Computed values

Calculations on antipolar orthorhombic (Pbca) HfO$_2$ doped with 6.25 cat.% Ba, charge-compensated by oxygen vacancies on 3.12% of the O sites (epitaxial constraint: polar phase (111), biaxial strain +2%, orientation of lowest energy for this phase, 1 SQS, Hf$_{30}$Ba$_2$O$_{62}$) with r2SCAN+rVV10 (remark: not checked against measurements) yield a calculated band gap (counting any defect levels) of 4.57 eV.
Calculations on the reaction Ni(CH2CHCH2)2* + H* → Ni(CH2CHCH2)* + CH3CHCH2* on Al-terminated NiAl(100) with r2SCAN+rVV10//rev-vdW-DF2 (remark: the same calculation in rev-vdW-DF2 missed its lab check; only an estimate, as no saddle converged) yield an activation barrier from the separately adsorbed reactants of 1.16 eV.
Calculations on adsorbed cyclic CH(SiCl)CHCHCHCH on the Ti$_5$Si$_3$(0001) surface exposing both Si and Ti with rev-vdW-DF2 (remark: this method missed its lab check; the program warned about an electronic state; some starts fell apart, so it may be short-lived) yield a formation energy (against HCl(g), SiH4(g), CH4(g) and H2(g)) of 2.86 eV.
Calculations on Mo$_\text{Ti}$ in rutile titanium(IV) oxide (net charge +2 e) with r²SCAN (remark: such values missed their lab check) yield an initial-state O 1s binding-energy shift from the perfect crystal (mean over 2 atoms 1.8 Å from the defect's centre) of 0.74 eV, an initial-state O 1s binding-energy shift from the perfect crystal (one atom 1.9 Å from the defect's centre) of 0.61 eV, an initial-state O 1s binding-energy shift from the perfect crystal (one atom 2.0 Å from the defect's centre, the lower in value of 2 sorts there) of 0.14 eV, an initial-state O 1s binding-energy shift from the perfect crystal (mean over 2 atoms 2.0 Å from the defect's centre, the higher in value of 2 sorts there) of 0.31 eV, an initial-state O 1s binding-energy shift from the perfect crystal (mean over 2 atoms 3.4 Å from the defect's centre) of -0.08 eV and an initial-state O 1s binding-energy shift from the perfect crystal (mean over 2 atoms 3.5 Å from the defect's centre) of 0.00 eV.
Calculations on an In atom (with a share of the trapped electrons; neighbours O at 2.09, 2.16 and 2.17 Å; nearest metal In at 2.82 Å; 1.73 Å from the defect) at an O vacancy holding one H (charge -1; as H on metal; the missing O was bonded to 2 In and 2 Zn; nearest metals In at 1.7 Å, In at 2.1 Å, Zn at 2.3 Å, Zn at 2.3 Å and In at 3.2 Å) in amorphous In-Ga-Zn oxide (In:Ga:Zn = 4:2:3) with HSE06 on r2SCAN geometries (remark: such values missed their lab check, which had only other elements; a learned potential made the glass; metals trap two of the electrons, and in HSE06 such forms are almost never as stable as charge +1) yield a quadrupole coupling C_Q of ¹¹⁵In of -233 MHz and a field-gradient asymmetry η of 0.33.
With r²SCAN, we obtain for a Zn atom (bonded to 4 O; 3.82 Å from the defect) at an O vacancy holding two H (charge +2; as one H on metal and a hydroxyl; the missing O was bonded to 3 In and 1 Ga; nearest metals Ga at 1.8 Å, In at 2.2 Å, In at 2.5 Å, In at 2.8 Å and In at 3.6 Å) in amorphous In-Ga-Zn oxide (In:Ga:Zn = 10:1:1) (remark: such values missed their lab check; a learned potential made the glass; includes a lasting rearrangement of the glass) a quadrupole coupling C_Q of ⁶⁷Zn of 26.7 MHz and a field-gradient asymmetry η of 0.62.
With ωB97M-V//ωB97X-D3(BJ), we obtain for gaseous NiHCl2I (remark: spin-contaminated; a species has a lower, rearranged form) an energy of the triplet relative to the singlet of 0.9 kJ/mol.
Calculations on layered hexagonal (held flat) Al0.75Sc0.25N with Si on 6.25% of the cation sites and compensating vacancies on 2.08% of the cation sites (clamped to the wurtzite phase's (0001) plane at +3% biaxial strain, one quasi-random Al32Sc12Si3N48 cell) with r2SCAN+rVV10 yield a mean Bader charge of Al of 2.52 e, a mean Bader charge of Sc of 1.87 e, a mean Bader charge of Si of 3.14 e and a mean Bader charge of N of -2.34 e.
With LAK on r2SCAN geometries, we obtain for a Ga atom (bonded to 4 O; 3.56 Å from the defect) at an O vacancy (charge 0; the missing O was bonded to 4 Ga; nearest metals Ga at 2.0 Å, Ga at 2.1 Å, Ga at 2.3 Å, Ga at 2.3 Å and Ga at 3.1 Å) in am-Ga$_2$O$_3$ (remark: such values missed their lab check; a learned potential made the glass) a quadrupole coupling C_Q of ⁷¹Ga of 24.0 MHz.
Calculations on the Be$_\text{Ga}$–V$_\text{Ga}$ center in wurtzite gallium mononitride (P6$_3$mc) (charge -2, spin 1, about C1 symmetry, nucleus: N with 1 Be at 1.76 Å and 2 Ga at 1.92 to 1.93 Å, with the most spin) with HSE06 yield a principal ¹⁴N hyperfine value (smallest in size) of -3.48 MHz, a principal ¹⁴N hyperfine value (middle in size) of -3.87 MHz, a principal ¹⁴N hyperfine value (largest in size) of 55.3 MHz and a core-polarization part of the isotropic ¹⁴N hyperfine coupling of -20.0 MHz.
Calculations on an additional O atom in a-Ru$_{46}$W$_{28}$N$_{26}$ (one cell, deepest site, neighbors: W (2.08 Å), W (2.09 Å), W (2.12 Å), W (2.29 Å), ZPE excluded) with RPBE on rescaled r2SCAN geometries (remark: not checked against measurements; a most stable site has a host atom moved to another place, and a lower one may have been missed; a learned potential made the glass) yield a solution energy at the most stable site (per atom, from triplet O2 gas) of -1.59 eV.
With r2SCAN on HSE06 geometries, we obtain for B on C's site next to S on C's site in C (Fd-3m) (charge 0, spin 1/2, about Cs symmetry, nucleus: C with 4 C at 1.52 to 1.55 Å, 3.92 Å from the atom with the most spin, mean of 2 alike) a net spin on the atom (in its Voronoi cell) of 0.016 electrons.
With rev-vdW-DF2, we obtain for CH2CHNCCH2 adsorbed on Co/Si-terminated CoSi2(110) (remark: this method missed its lab check; the surface itself rearranges) an adsorption energy (negative if bound) of -2.99 eV and a formation energy (against CH4(g), NH3(g) and H2(g)) of 4.06 eV.
Calculations on gaseous TaCl2(OH) (name: dichloro(hydroxo)tantalum) with PBE0-D3(BJ)//ωB97X-D3(BJ) (remark: not checked against measurements; a ground state's spin is unsure) yield an adiabatic electron affinity (the anion is rearranged) of 0.92 eV.
Calculations on rock salt AlN with Be on 4.17% of the cation sites and Si on 4.17% of the cation sites (stress-free, one quasi-random Al44Be2Si2N48 cell) with r2SCAN+rVV10 yield an effective coordination number of N of 5.9 and a mean bond length of N of 2.003 Å.
Calculations on diffusion of C within the plane of the Σ3 (112)/[1$\bar{1}$0] symmetric tilt GB of FCC Ir with PBEsol (remark: the same calculation in r2SCAN missed its lab check) yield a migration barrier of the interstitial C (along [1-10]) of 0.49 eV and a migration barrier of the interstitial C (along [11-1]) of 2.04 eV.